Calculated properties

Task: estimate the PBEsol result for HfO2 with the monoclinic P21/c crystal structure (clamped to the polar phase's (111) plane at +3% biaxial strain, in its own lowest orientation) (remark: not checked against measurements).
Answer: average clamped static dielectric constant 19.6, ε⊥ at constant strain (long axis ≈55°, twofold axis ≈55° to the film normal, normal within the obtuse monoclinic angle) 19.8, average high-frequency dielectric constant ε∞ 5.09, lowest principal static dielectric constant at constant strain 15.7, middle eigenvalue of the static dielectric tensor at fixed strain 20.6 and largest principal static dielectric constant at fixed strain 22.3

Task: estimate the r2SCAN+rVV10 result for monoclinic (P21/c) ZrO2 with Ba on 6.25% of the cation sites and compensating vacancies on 3.12% of the O sites (clamped to the polar phase's (001) plane at +2% biaxial strain, in its own lowest orientation, one quasi-random Zr30Ba2O62 cell) (remark: not checked against measurements).
Answer: average clamped static dielectric constant 19.9, static relative permittivity perpendicular to the film, strain fixed, long and twofold axes in-plane 22.0, average high-frequency dielectric constant ε∞ 4.80, lowest principal static dielectric constant at constant strain 17.0, middle eigenvalue of the static dielectric tensor at fixed strain 20.6 and largest principal static dielectric constant at fixed strain 22.2

Q: What does HSE06 give for Be-doped monoclinic Hf0.5Zr0.5O2 (P21/c) with Be on 9.38% of cation sites and charge-compensating vacancies on 4.69% of O sites (stress-free, one quasi-random Zr15Hf14Be3O61 cell)?
A: The average clamped static dielectric constant is 16.8, the lowest principal static dielectric constant at constant strain is 15.0, the middle eigenvalue of the static dielectric tensor at fixed strain is 17.3 and the largest principal static dielectric constant at fixed strain is 18.2.

Task: estimate the r2SCAN+rVV10 with PBEsol's Born charges and ε∞ result for TiO2 with a rutile-type crystal structure ((110) film strained 25% of the way to the lattice of MoO2, space group Imma, the ideal rutile cell's axes a ≤ b, single domain at 0 K and fixed strain) (remark: this method missed its lab check; undoped rutile TiO2 comes out much too soft).
Answer: mean zero-frequency dielectric permittivity ε(0) 186, static dielectric constant εs normal to the film plane 147, static relative permittivity along the a axis 157, εb(0) 157 and c-axis static κ 246

Q: What does LDA give for Ce-doped t-HfO2 (P42/nmc, 6.25% Ce on cation sites) (clamped to the polar phase's (001) plane at -3% biaxial strain, in its own lowest orientation, one quasi-random Hf30Ce2O64 cell) (remark: the same calculation in r2SCAN+rVV10 missed its lab check; functionals disagree widely)?
A: The average clamped static dielectric constant is 40.7, the static εr normal to the film (constant strain, C4 axis along the film normal) is 19.0, the lowest principal static dielectric constant at constant strain is 19.0, the middle eigenvalue of the static dielectric tensor at fixed strain is 44.6 and the largest principal static dielectric constant at fixed strain is 58.4.

Task: estimate the PBEsol result for monoclinic (P21/c) ZrO2 with Gd on 12.5% of the cation sites and Ta on 12.5% of the cation sites (stress-free, one quasi-random Zr24Gd4Ta4O64 cell).
Answer: average clamped static dielectric constant 21.6, lowest principal static dielectric constant at constant strain 17.2, middle eigenvalue of the static dielectric tensor at fixed strain 22.6 and largest principal static dielectric constant at fixed strain 24.9

Task: estimate the LDA result for defective CaTiO3 in the perovskite structure with 1 O vacancy and 2 Ti-site Y per 8 f.u. (lowest arrangement found, stress-free, space group P1, pseudocubic axes a ≤ b ≤ c, single domain at 0 K and fixed strain) (remark: the same calculation in r2SCAN+rVV10 missed its lab check; the cell is polar, so this may be a frozen ferroelectric's response; r2SCAN+rVV10 overestimates undoped CaTiO3's permittivity).
Answer: mean zero-frequency dielectric permittivity ε(0) 35.2, static relative permittivity along the a axis 37.6, εb(0) 45.6 and c-axis static κ 22.4

Q: What does r2SCAN+rVV10 give for N-doped monoclinic HfO2 (P21/c) with N on 3.12% of anion sites and charge-compensating vacancies on 1.56% of O sites (clamped to the polar phase's (111) plane at 0% biaxial strain, in its own lowest orientation, Hf32O61N2 cell) (remark: not checked against measurements; the monoclinic phase is strongly distorted)?
A: The average clamped static dielectric constant is 24.0, the strain-clamped static permittivity along the film normal, long axis at ~55° and twofold axis at ~55° to the normal, normal within its acute angle is 21.5, the average high-frequency dielectric constant ε∞ is 4.64, the lowest principal static dielectric constant at constant strain is 15.5, the middle eigenvalue of the static dielectric tensor at fixed strain is 23.0 and the largest principal static dielectric constant at fixed strain is 33.5.

Q: What does HSE06 give for tetragonal (P42/nmc) HfO2 with La on 12.5% of the cation sites and Nb on 12.5% of the cation sites (stress-free, one quasi-random Hf24La4Nb4O64 cell) (remark: the same calculation in r2SCAN+rVV10 missed its lab check; the tetragonal cell is distorted, and is tetragonal only on average)?
A: The average clamped static dielectric constant is 28.3, the lowest principal static dielectric constant at constant strain is 19.8, the middle eigenvalue of the static dielectric tensor at fixed strain is 29.6 and the largest principal static dielectric constant at fixed strain is 35.5.

Q: What does HSE06 give for polar orthorhombic ZrO2 (space group Pca2_1) with 6.25% of the cations replaced by Lu and 6.25% by Ta (stress-free, one quasi-random Zr28Lu2Ta2O64 cell)?
A: The average clamped static dielectric constant is 24.9, the εaa(0) at fixed strain, a being the long axis is 21.1, the static dielectric constant along b at fixed strain is 27.2 and the ε33^S (static, polar axis c) is 26.5.

Task: estimate the r2SCAN result for tetragonal P42/nmc HfO2 with Ba substituting 3.12% of the cation sites and charge-compensating vacancies on 1.56% of the O sites (clamped to the polar phase's (111) plane at 0% biaxial strain, in its own lowest orientation, one quasi-random Hf31BaO63 cell) (remark: the same calculation in r2SCAN+rVV10 missed its lab check; the tetragonal cell is distorted, and is tetragonal only on average).
Answer: average clamped static dielectric constant 30.8, static relative permittivity perpendicular to the film plane, strain held fixed, 4-fold axis inclined about 55° to the normal 30.1, lowest principal static dielectric constant at constant strain 26.3, middle eigenvalue of the static dielectric tensor at fixed strain 29.3 and largest principal static dielectric constant at fixed strain 36.7

Q: What does r2SCAN+rVV10 give for polar orthorhombic (Pca21) HfO2 with Sr on 3.12% of the cation sites and compensating vacancies on 1.56% of the O sites ((001) film at +1% biaxial strain, one quasi-random Hf31SrO63 cell) (remark: not checked against measurements)?
A: The average clamped static dielectric constant is 22.1, the static dielectric constant perpendicular to the film plane at constant strain is 22.8, the average high-frequency dielectric constant ε∞ is 4.67, the εaa(0) at fixed strain, a being the long axis is 19.7, the static dielectric constant along b at fixed strain is 23.8 and the ε33^S (static, polar axis c) is 22.8.

Task: estimate the HSE06 result for lanthanum-substituted ZrO2 in the polar oIII phase (Pca2_1, 12.5 cat.% dopant aggregated on neighboring cation sites, compensated by V_O on 3.12% of the O sublattice) (stress-free, Zr28La4O62 cell) (remark: the polar phase is strongly distorted; the cell is held, and may deform if free).
Answer: average clamped static dielectric constant 40.0, εaa(0) at fixed strain, a being the long axis 29.2, static dielectric constant along b at fixed strain 32.7 and ε33^S (static, polar axis c) 58.0

Task: estimate the r2SCAN result for P42/nmc HfO2 containing 6.25 cation% Al, 3.12 cation% Ti and compensating vacancies on 1.56% of O sites (stress-free, one quasi-random Hf29Al2TiO63 cell) (remark: the same calculation in r2SCAN+rVV10 missed its lab check; the tetragonal cell is distorted, and is tetragonal only on average).
Answer: average clamped static dielectric constant 28.7, lowest principal static dielectric constant at constant strain 19.5, middle eigenvalue of the static dielectric tensor at fixed strain 31.9 and largest principal static dielectric constant at fixed strain 34.8

Q: What does LDA give for tetragonal (P42/nmc) HfO2 with Y on 6.25% of the cation sites, Gd on 6.25% of the cation sites and compensating vacancies on 3.12% of the O sites (stress-free, one quasi-random Hf28Y2Gd2O62 cell) (remark: the same calculation in r2SCAN+rVV10 missed its lab check; the tetragonal cell is distorted, and is tetragonal only on average)?
A: The average clamped static dielectric constant is 29.2, the lowest principal static dielectric constant at constant strain is 26.5, the middle eigenvalue of the static dielectric tensor at fixed strain is 30.2 and the largest principal static dielectric constant at fixed strain is 30.9.

Q: What does PBEsol give for monoclinic (P21/c) ZrO2 with Ce on 12.5% of cation sites, the dopants filling adjacent cation planes in turn, normal to the polar phase's b axis (stress-free, Zr28Ce4O64 cell)?
A: The average clamped static dielectric constant is 22.6, the lowest principal static dielectric constant at constant strain is 19.1, the middle eigenvalue of the static dielectric tensor at fixed strain is 23.3 and the largest principal static dielectric constant at fixed strain is 25.4.